## hydrogenated amorphous silicon nitride (SiN:H) with 20% H (modelled as Si44N62H26), reaction Si-H + H2O → Si-OH + H2 of one molecule with one Si-H bond, at one 1.48 Å bond picked as typical, with the attacked Si bonded to H at 1.48, N at 1.74, N at 1.75 and N at 1.78 Å, and the leaving H to 1 Si
r2SCAN+rVV10 results
remark: this method missed its lab check on reaction energies; the glass is a bond-switching model
free energy of reaction (each gas at 1 bar, with the by-product removed to the gas, 25 °C): -1.18 eV
free energy of reaction (each gas at 1 bar, with the by-product removed to the gas, 400 °C): -1.06 eV
free energy of reaction (each gas at 1 bar, with the by-product removed to the gas, 900 °C): -0.95 eV

## a-SiOC (9 at.% C, H-free, Si42C10O64 supercell), reaction Si-C + H2O → Si-OH + H-C of one molecule with one Si-C bond, one site selected for low TS energy, d(Si–C) = 1.94 Å, attacked Si with 3 O and 1 C neighbors, leaving C with 4 Si, ∠Si–C–Si = 106°, 110°, 114° from the attacked bond
r2SCAN+rVV10 results
remark: this method missed its lab check on reaction energies; the glass is a bond-switching model
free energy of reaction (each gas at 1 bar, 25 °C): -0.82 eV
free energy of reaction (each gas at 1 bar, 400 °C): -0.19 eV
free energy of reaction (each gas at 1 bar, 900 °C): 0.61 eV